Computed values

Formula & Space group & Functional & Remark & net magnetization [μB/atom] \\
\hline
TcSi2 & Fm-3m & r²SCAN & - & 0.0 \\
NaAuTe & P63/mmc & HSEsol & - & 0.0 \\
β-SnS & Cmcm & GGA-PBE & - & 0.0 \\
Mn2F5 & #7 & r²SCAN+U & - & 0.0 \\
Y2Ru3Si & #194 & r²SCAN & the magnetic order is undecided & 0.3 \\
BeP2O5F2 & #199 & r²SCAN & - & 0.0 \\
calcium metagermanate & #15 & r²SCAN & - & 0.0 \\
NaTl4O2I & C2/c & r²SCAN+rVV10 & - & 0.0 \\
Ni4BeAs & #31 & r²SCAN & - & 0.0 \\
CsRbNb2O6 & P-1 & r²SCAN & - & 0.0 \\
Li2CaTiO4 & #31 & r²SCAN+U & - & 0.0 \\
Y5CoGe3 & P63/mcm & r²SCAN & - & 0.0 \\